{"compound": "migration of Si along a Σ3 [1-10](111) symmetric tilt grain boundary in fcc-Ir", "method": "DFT-r2SCAN", "remark": "this method missed its lab check", "activation energy including any defect formation (along [1-10]) [eV]": 2.81, "activation energy including any defect formation (along [11-2]) [eV]": 2.81, "activation energy in the easiest direction minus the bulk's [eV]": -0.41, "activation energy in the easiest direction minus the bulk's, plus the segregation energy [eV]": -0.53}
{"compound": "C diffusion along the Σ5 (001) twist grain boundary in fcc Cu", "method": "DFT-r2SCAN", "remark": "this method missed its lab check", "activation energy including any defect formation (along [310]) [eV]": 0.70}
{"compound": "Si diffusion along the Σ5 (210)[001] symmetric tilt grain boundary in bcc Mo", "method": "DFT-r2SCAN", "remark": "this method missed its lab check; may depend on the cell's width", "activation energy including any defect formation (along [1-20]) [eV]": 3.86, "activation energy in the easiest direction minus the bulk's [eV]": -1.39, "activation energy in the easiest direction minus the bulk's, plus the segregation energy [eV]": -2.79}
{"compound": "P diffusion along the Cu(111)/N-terminated TiN(111) coincidence interface", "system": "domain-matched at 4:3 surface unit cells, 30° twist, TiN carrying strains of -2.4% and -2.4%", "method": "RPBE", "remark": "the same calculation in r2SCAN missed its lab check; an idealized interface", "activation energy including any defect formation (along [-101]) [eV]": 0.98, "activation energy including any defect formation (along [1-21]) [eV]": 0.98, "activation energy in the easiest direction minus the bulk's [eV]": -0.32, "activation energy in the easiest direction minus the bulk's, plus the segregation energy [eV]": -0.55}